Computed values

Task: estimate the r2SCAN result for AuPt₂Ti (Pmmn, orthorhombic).
Answer: nearest neighbours (Pt–Au) 2.78 Å and nearest neighbours (Ti–Pt) 2.80 Å